Task: estimate the LDA result for corundum-type In2O3 (R-3c, no. 167) (biaxially strained by -0.75% in the (11-20) plane).
Answer: strain energy per atom 1.102 meV per atom and ⟨σ∥⟩ (tension positive) -1.893 GPa

Q: What does r²SCAN+D3(BJ) give for CdCN2 (R-3m, no. 166) (sheared by +3.6% between the [11-20] and [1-100] axes)?
A: The strain energy per atom is 1.613 meV per atom and the shearing stress is 1.099 GPa.

Task: estimate the r2SCAN result for Ag2CdI4 (I-42m) (-1.2% biaxial strain in the (100) plane).
Answer: strain energy per atom 0.528 meV per atom and ⟨σ∥⟩ (tension positive) -0.187 GPa

Q: What does MACE-MPA-0 (machine-learned potential) give for Na2CdSTe (P3m1, no. 156) (sheared by +3.38% between the [1-100] and [0001] axes)?
A: The strain energy per atom is 1.065 meV per atom and the shearing stress is 0.369 GPa.

Task: estimate the r²SCAN+D3(BJ) result for Ca2Al2Se5 (P-3m1, no. 164) (biaxially strained by +1% in the (0001) plane).
Answer: strain energy per atom 1.631 meV per atom and ⟨σ∥⟩ (tension positive) 1.001 GPa

Q: What does MS-PBEl give for MgZn2SeTe2 (P3m1, no. 156) (uniaxial [0001] strain of +3.6%)?
A: The strain energy per atom is 6.888 meV per atom and the uniaxial stress (tension positive) is 2.291 GPa.

Q: What does PBEsol give for Cd4SeTe3 (Pm, no. 6) (biaxially strained by -0.5% in the (001) plane)?
A: The strain energy per atom is 0.323 meV per atom and the ⟨σ∥⟩ (tension positive) is -0.317 GPa.

Q: What does PET-MAD-S 1.6 (machine-learned potential) give for NaHf2N3 (P-3m1, no. 164) (biaxially strained by +1% in the (0001) plane)?
A: The strain energy per atom is 3.640 meV per atom and the ⟨σ∥⟩ (tension positive) is 4.654 GPa.

Task: estimate the PET-OMat-S (machine-learned potential) result for CrCo2Al (Fm-3m) (+1% biaxial strain in the (001) plane).
Answer: strain energy per atom 1.742 meV per atom and ⟨σ∥⟩ (tension positive) 2.443 GPa

Q: What does MS-PBEl give for orthorhombic MgSiN2 (Pna21) (+1.5% biaxial strain in the (100) plane)?
A: The strain energy per atom is 4.912 meV per atom and the ⟨σ∥⟩ (tension positive) is 5.195 GPa.

Task: estimate the WC result for Al2Tl2SSe3 (P3m1) (-2% biaxial strain in the (0001) plane).
Answer: strain energy per atom 7.014 meV per atom and ⟨σ∥⟩ (tension positive) -2.504 GPa

Q: What does MACE-MPA-0 (machine-learned potential) give for CaAu2AgZn2 (P-3m1, no. 164) (biaxially strained by -3% in the (0001) plane, cell otherwise fixed)?
A: The strain energy per atom is 22.19 meV per atom and the ⟨σ∥⟩ (tension positive) is -6.514 GPa.

Task: estimate the PBEsol result for AgCu2PS4 (Pmn21, no. 31) (biaxially strained by +0.8% in the (001) plane).
Answer: strain energy per atom 1.034 meV per atom and ⟨σ∥⟩ (tension positive) 1.151 GPa

Task: estimate the CHGNet 0.3.0 (machine-learned potential) result for full-Heusler FeCo2Ga (uniaxial [111] strain of -0.75%).
Answer: strain energy per atom 0.415 meV per atom and uniaxial stress (tension positive) -1.476 GPa

Q: What does MACE-MPA-0+D3(BJ) (machine-learned potential) give for Zn2SSe (R3m, no. 160) (biaxially strained by +2% in the (0001) plane)?
A: The strain energy per atom is 7.200 meV per atom and the ⟨σ∥⟩ (tension positive) is 2.648 GPa.

Q: What does PET-OMat-S+D3(BJ) (machine-learned potential) give for wurtzite ZnO (P63mc, no. 186) (sheared by +1.5% between the [0001] and [11-20] axes)?
A: The strain energy per atom is 0.365 meV per atom and the shearing stress is 0.618 GPa.

Task: estimate the LDA result for Ga2SiS (I-42d, no. 122) (+2% strain along the [100] axis, no transverse cell relaxation).
Answer: strain energy per atom 2.608 meV per atom and uniaxial stress (tension positive) 2.059 GPa

Task: estimate the GFN1-xTB (tight binding) result for AlB4N3P2 (R3m, no. 160) (biaxially strained by -1% in the (0001) plane).
Answer: strain energy per atom 2.582 meV per atom and ⟨σ∥⟩ (tension positive) -4.434 GPa

Task: estimate the PET-OMAD-S (machine-learned potential) result for halite (NaCl) (biaxially strained by +2.4% in the (110) plane, cell otherwise fixed).
Answer: strain energy per atom 4.575 meV per atom and ⟨σ∥⟩ (tension positive) 1.303 GPa

Task: estimate the PET-OMat-S (machine-learned potential) result for CaAuSb (P63mc, no. 186) (uniaxial [1-100] strain of +1.2%).
Answer: strain energy per atom 0.783 meV per atom and uniaxial stress (tension positive) 0.825 GPa

Task: estimate the rVV10 result for Ga2Se2S (Cm, no. 8) (biaxially strained by -3% in the (100) plane).
Answer: strain energy per atom 14.58 meV per atom and ⟨σ∥⟩ (tension positive) -3.321 GPa

Q: What does PET-MAD-S 1.6 (machine-learned potential) give for zinc-blende AlSb (biaxially strained by -2.4% in the (001) plane)?
A: The strain energy per atom is 8.102 meV per atom and the ⟨σ∥⟩ (tension positive) is -1.874 GPa.

Task: estimate the PBEsol result for Ga2AlP3 (P3m1, no. 156) (biaxially strained by -1% in the (0001) plane).
Answer: strain energy per atom 2.703 meV per atom and ⟨σ∥⟩ (tension positive) -2.000 GPa

Q: What does r²SCAN+D3(BJ) give for Ga4Al4TeSe7 (P3m1) (+2% uniaxial strain along [11-20])?
A: The strain energy per atom is 2.749 meV per atom and the uniaxial stress (tension positive) is 1.703 GPa.

Q: What does PBEsol give for α-AgGaO2 (uniaxial [1-100] strain of +1.5%)?
A: The strain energy per atom is 1.435 meV per atom and the uniaxial stress (tension positive) is 2.957 GPa.

Q: What does PBEsol give for MgWRh2 (P4/mmm, no. 123) (biaxially strained by +1.5% in the (100) plane) (remark: doubtful)?
A: The strain energy per atom is 6.289 meV per atom.

Q: What does r²SCAN-L give for delafossite CuAlO2 (R-3m, no. 166) (biaxially strained by +3% in the (10-10) plane)?
A: The strain energy per atom is 24.16 meV per atom and the ⟨σ∥⟩ (tension positive) is 12.51 GPa.

Task: estimate the PBEsol result for CoIr3Sb4Te4 (R3, no. 146) (biaxially strained by -1.2% in the (0001) plane).
Answer: strain energy per atom 4.958 meV per atom and ⟨σ∥⟩ (tension positive) -3.178 GPa

Q: What does PET-OMat-S (machine-learned potential) give for γ-Si3N4 (Fd-3m) (+1.5% uniaxial strain along [111])?
A: The strain energy per atom is 4.130 meV per atom and the uniaxial stress (tension positive) is 10.41 GPa.

Task: estimate the r2SCAN result for CaMg2H6 (P4/mmm, no. 123) (biaxially strained by +1.6% in the (110) plane).
Answer: strain energy per atom 2.006 meV per atom and ⟨σ∥⟩ (tension positive) 1.674 GPa

Q: What does PBEsol give for In2AlGaSe4 (P1, no. 1) (biaxially strained by +1.6% in the (001) plane)?
A: The strain energy per atom is 2.595 meV per atom and the ⟨σ∥⟩ (tension positive) is 0.966 GPa.

Task: estimate the PET-OMat-S (machine-learned potential) result for SrRu2GeAs (I4mm, no. 107) (biaxially strained by +3% in the (001) plane).
Answer: strain energy per atom 24.48 meV per atom and ⟨σ∥⟩ (tension positive) 6.470 GPa